First-principles data

cubic Tb3Se4 [I-43d] by r2SCAN -> plasma energy 2.56 eV, rms electron group velocity at EF 2.99 ×10⁵ m/s, electrical resistivity times electron MFP 23.3 ×10⁻¹⁶ Ω m²